Simulation summary

[r2SCAN+U] Ni5(SeO3)4Br2 (space group P-1): fractional change in magnetic moment per fractional change in volume = 0.05, bulk modulus under hydrostatic loading = 54.5 GPa